Simulation summary

Sc2C (P-3m1) by r²SCAN → average self-force constant of Sc 147 N/m, average self-force constant of C 151 N/m